First-principles data

Crystal & Symmetry & System & Functional & Remark & Result \\
\hline
rhodium monosilicide & Pnma & Cr dissolved, rich limits from the elemental reference phases or the onset of spontaneous vacancy formation, neglecting secondary compound phases & PBEsol on r2SCAN geometries & not checked against measurements & equilibrium activation energy of diffusion as an interstitial, from its most stable site (Rh-rich) 2.95 eV; equilibrium activation energy of diffusion as an interstitial, from its most stable site (Si-rich) 4.54 eV \\
iridium(IV) oxide & P42/mnm & Sb dissolved, rich limits from the elemental reference phases or the onset of spontaneous vacancy formation, neglecting secondary compound phases & DFT-r2SCAN & not checked against measurements; this route is in doubt & equilibrium activation energy of diffusion as an interstitial, from its most stable site (Ir-rich) 7.45 eV; equilibrium activation energy of diffusion as an interstitial, from its most stable site (O-rich) 10.31 eV \\